Computed values

AuLa (Cmcm, No. 63) by PET-OMat-S (machine-learned potential) => volume 27.9 A^3/atom
Al2CoCuRu2 (P4/mmm, No. 123) by PBE => volume 12.8 A^3/atom